Computed values

Ta2CrCo3 (R-3m) was studied in r2SCAN meta-GGA, where its J_s equals 0.80 T and its spin polarization at the Fermi level equals -22 %.
Within HSE06 hybrid DFT, GaTiF6 (P-1) is found to have a computed bandgap energy of 3.2 eV.
Within r2SCAN+U, Cs2Ni3PdF12 (R-3m) is found to have an electron effective mass in the ab plane of 14 m_0 and an electron effective mass m_e* along the c direction of 4.2 m_0.
CoInSn (F-43m) was studied in r2SCAN meta-GGA, where its size of the spin moment per cobalt atom with spin-orbit interaction included equals 0.80 μB.
Within r2SCAN meta-GGA, TiPdAl2 (P4/mmm) (remark: metallic, and in good metals electrons carry most of the heat) is found to have a bulk-to-shear modulus ratio of 1.99, a speed of longitudinal sound waves of 6.45 km s⁻¹, a speed of sound (transverse waves) of 3.53 km s⁻¹, a Debye-averaged speed of sound of 3.94 km s⁻¹, a T_Debye of 474 K and a minimum phonon thermal conductivity of 1.2 W/(m·K).
HfB12 (Fm-3m) was studied in r2SCAN meta-GGA, where its E_form equals -0.2 eV atom⁻¹.
Sr2BiSnO6 (P21/c) was studied in r2SCAN meta-GGA, where its bare Drude plasma energy equals 2.23 eV, its minimum Drude plasma frequency over polarization directions equals 2.01 eV, its lowest bulk plasmon energy equals 1.10 eV, its threshold photon energy ħω_ib for interband absorption equals 2.10 eV, its above-plasmon transparency window width equals 0.99 eV and its solar absorptance at zero transmittance equals 80 %.
Within r2SCAN+rVV10, Cs2ZnGeCl6 (Fm-3m) is found to have a m_e* of 0.32 m_0.
Within r2SCAN meta-GGA, Sc3HfZn4 (P4/mmm) is found to have a plasma energy ħω_p of 3.46 eV, a Fermi-surface rms average of v_F of 3.23 ×10⁵ m/s, a product of resistivity and mean free path of 15.5 ×10⁻¹⁶ Ω m², a smallest principal plasma frequency of 2.58 eV, a plasma frequency along the direction where it is highest of 3.83 eV and a resistivity scaling figure of merit ρλ for the best axis of 12.7 ×10⁻¹⁶ Ω m².
MgPtGe (Pnma) was studied in r2SCAN meta-GGA, where its interband part of Im ε(ω) at a photon energy of 3 eV equals 11 and its interband part of Im ε(ω) at a photon energy of 5 eV equals 6.4.
MnRuPdSn (I-4m2) was studied in r2SCAN meta-GGA, where its E_form equals -0.3 eV atom⁻¹.
CeAsSe (Pnma) was studied in r2SCAN meta-GGA, where its Bader partial charge averaged over Ce sites equals 1.74 e, its Bader partial charge averaged over As sites equals -0.55 e and its Bader partial charge averaged over Se sites equals -1.19 e.
Within r2SCAN meta-GGA, KCr5S8 (C2/m) is found to have a shear modulus of 39.1 GPa, an E of 96.7 GPa, a Poisson coefficient of 0.24, a theoretical density of 3.55 g/cc, a B of 59.4 GPa and an A_U of 0.46.
Within r2SCAN meta-GGA, Nb4AuSnB2 (P-6m2) is found to have an abs. cross section per particle volume (small sphere in water, 400–700 nm) of 11 μm²/μm³ and an abs. cross section per particle volume (small sphere in water, 700–1350 nm) of 5.4 μm²/μm³.
Within r2SCAN+rVV10, Sc4BiSb3 (I4/mmm) is found to have an intensity reflection coefficient at 450 nm of 45 %, an intensity reflection coefficient at 550 nm of 44 %, an intensity reflection coefficient at 633 nm of 45 % and an intensity reflection coefficient at 650 nm of 45 %.
Li5MnH8 (Cmmm) was studied in r2SCAN meta-GGA, where its m_e* equals 3.70 m_0.
Mg4In2Bi (Cmcm) was studied in r2SCAN meta-GGA, where its E_form equals -0.1 eV atom⁻¹.
Within r2SCAN+rVV10, Cs2Au2ThSe4 (C2/m) is found to have a m_e* of 0.62 m_0.
Mn4Cr3Se8 (R-3m) was studied in r2SCAN meta-GGA, where its J_s equals 0.36 T and its spin polarization at the Fermi level equals 93 %.
Within r2SCAN meta-GGA, Ca2(OH)2BrCl (P3m1) is found to have an E_hull of 1 meV/atom, a cohesive energy per atom of 4.41 eV atom⁻¹ and a theoretical density of 2.87 g/cc.
AuGaTe2 (Ibam) was studied in r2SCAN+rVV10, where its g(E_F) equals 0.006 per eV per atom.
Ra3Fe2O8 (R-3m) was studied in HSE06 hybrid DFT, where its computed bandgap energy equals 1.6 eV.
Within r2SCAN+U, RaNpO3 (Imma) is found to have a Np 6d electron count per atom (filled states) of 1.6, a neptunium 6d band centre (filled states only, valence band top at zero) of -3.82 eV, a Np 5f electron count per atom (filled states) of 3.8, a neptunium 5f band centre (filled states only, valence band top at zero) of -0.86 eV, an O 2p electron count per atom (filled states) of 4.9 and an oxygen 2p band centre (filled states only, valence band top at zero) of -2.98 eV.
SrVOSe2 (C2/m) was studied in r2SCAN meta-GGA, where its g(E_F) equals 0.28 per eV per atom.
Within r2SCAN+U, FeSc2NpO8 (Cmmm) is found to have an E_hull of 89 meV/atom, a theoretical density of 5.80 g/cc and a spin-orbit-corrected formation energy per atom of -3.002 eV atom⁻¹.
Within r2SCAN+rVV10, BaLaAg2Sb2 (P-3m1) is found to have a C11 of 115 GPa, a C12 of 41.9 GPa, a C13 of 39.4 GPa, a C33 of 61.8 GPa, a C44 of 31.7 GPa and a C14 of 7.1 GPa.
Within r2SCAN+rVV10, AgPbMgCl5 (C2/c) is found to have an Ag 4d electron count per atom (filled states) of 9.9, a silver 4d band centre (filled states only, valence band top at zero) of -1.84 eV, a Pb 6s electron count per atom (filled states) of 2.0, a lead 6s band centre (filled states only, valence band top at zero) of -6.99 eV, a Pb 6p electron count per atom (filled states) of 1.2 and a Cl 3p electron count per atom (filled states) of 5.6.
VNiPt (Pmmn) was studied in r2SCAN meta-GGA, where its nearest-neighbour bond length d(V–Ni) equals 2.38 Å and its nearest-neighbour bond length d(Ni–Pt) equals 2.61 Å.
Within r2SCAN meta-GGA, AmMoO6 (P21/c) is found to have a J_s of 0.13 T.
Within r2SCAN+rVV10, Ca4SbNSe (Cmcm) is found to have a mean Ca Bader volume of 14.3 Å^3, a mean Sb Bader volume of 52.5 Å^3, a mean N Bader volume of 18.5 Å^3 and a mean Se Bader volume of 43.0 Å^3.
HfSb2 (P4/nmm) was studied in r2SCAN meta-GGA, where its main component V_zz of the EFG tensor at Hf equals -11.7 ×10²¹ V/m², its hafnium electric field gradient (EFG) asymmetry parameter equals 0.00, its magnitude of the Hf quadrupole coupling constant equals 954 MHz and its highest NQR transition frequency for Hf equals 204 MHz.
Ca3Y3Ni4 (Amm2) was studied in r2SCAN meta-GGA, where its intensity reflection coefficient at 450 nm equals 57 %, its intensity reflection coefficient at 550 nm equals 55 %, its intensity reflection coefficient at 633 nm equals 56 % and its intensity reflection coefficient at 650 nm equals 57 %.